{"compound": "calcium hafnium arsenide (Ca₄HfAs₄)", "space_group": "#12", "method": "r2SCAN", "cell volume per atom [Å³/atom]": 26}
{"compound": "radium osmium oxide (RaOs₂O₆)", "space_group": "#162", "method": "r2SCAN", "cell volume per atom [Å³/atom]": 16}